DFT results

* anatase TiO2 (I41/amd), Co on Ti's site, charge 0, spin 1/2, about C2v symmetry, nucleus: Ti with 6 O at 1.92 to 2.00 Å, 3.03 Å from the atom with the most spin, mean of 2 alike: HSE06 hybrid DFT (remark: not checked against measurements; a lower, rearranged state exists) quadrupole coupling constant eQV_zz/h for titanium-47 -10.7 MHz, quadrupolar asymmetry parameter ηQ 0.85